{"compound": "NbP2Ta", "space_group": "Pmmn, No. 59", "method": "r²SCAN", "volume per atom [A^3/atom]": 16.2}